When zirconium gallium carbide (Zr5Ga2C3) [#166] is calculated with GGA-PBEsol, the average volume per atom is 15.9 Å³ per atom.

We ran PET-MAD-S 1.6 (machine-learned potential) on BaSrTi2O6 [P4/mmm] and found that its average volume per atom is 12.3 Å³ per atom.

When the Ir-Pt-Ag-Al compound IrPtAg2Al4 [#99] is calculated with HSE, the average volume per atom is 15.2 Å³ per atom.

When GeSi6C6Sn [#160] is calculated with GGA-PBEsol, the average volume per atom is 12.2 Å³ per atom.